Computed values

Task: estimate the r²SCAN+rVV10//rev-vdW-DF2 result for the reaction Mo((CH3)3CN)2* + O* → Mo(CH3C(CH2)(CH3)N)((CH3)3CN)* + OH* on Mo(321) (remark: the same calculation in rev-vdW-DF2 missed its lab check).
Answer: activation energy relative to the separately adsorbed reactants 1.19 eV

Task: estimate the rev-vdW-DF2 result for the elementary step *Zn(C2H5) + *WCl5 → *Zn(C2H5)Cl + *WCl4 on the W(110) surface (remark: this method missed its lab check; close to its periodic image, so may depend on the cell's size; only an estimate, as no saddle converged; a reactant or product has no intact minimum).
Answer: activation energy relative to the separately adsorbed reactants 0.70 eV